Computed values

compound  space group  case  functional  remark  ²⁹Si isotropic hyperfine coupling constant [MHz]  axial component b of the ²⁹Si hyperfine tensor (A∥ = a + 2b) [MHz]
β-silicon carbide  -  Cu_Si, 3C polytype, charge 0, spin 3/2, about Td symmetry, nucleus: Si with 4 C at 1.88 to 1.89 Å, 6.17 Å from the atom with the most spin, mean of 12 alike  PBEsol on HSE06 geometries  the isotropic part lacks core polarization  -0.25  -0.32
diamond cubic silicon  Fd-3m, cubic  Ca_i, charge 0, spin 1, about C3v symmetry, nucleus: Si with 4 Si at 2.35 to 2.36 Å, 5.99 Å from the atom with the most spin, mean of 3 alike  PBEsol on HSE06 geometries  probably depends on the cell's size; rough, as it's sensitive to the k-mesh; the isotropic part lacks core polarization  -12.8  -0.08